DFT results

| crystal | symmetry | theory | remark | result |
|---|---|---|---|---|
| TlScO2 | R-3m | r²SCAN+rVV10 | - | net magnetic moment 0.00 μB per atom |
| IrSbS | Pca21 | HSE | - | calculated band gap 1.76 eV |
| CaGaBr3 | R3c | optB86b-vdW | - | calculated least direct gap 3.77 eV |
| CsPO3 | P21/c | r²SCAN+rVV10 | - | calculated band gap 5.63 eV |
| BaBO2(OH) | P21/c | r²SCAN | without LO-TO splitting | highest zone-center phonon frequency 3000 cm⁻¹ |
| AcRu2Ge2 | I4/mmm | r²SCAN | - | density 9.64 g/cm³; energy above competing phases -177 meV/atom; cohesive energy 5.48 eV/atom; states at Fermi level 0.33 per eV per atom |
| MoO2Br2 | Cc | HSE | - | calculated band gap 2.13 eV |
| Pt2NiSi | I4/mcm | r²SCAN, for the best-conducting or the mean polarisation | - | energy of the lowest plasmon for the best-conducting or the mean polarisation 18.84 eV |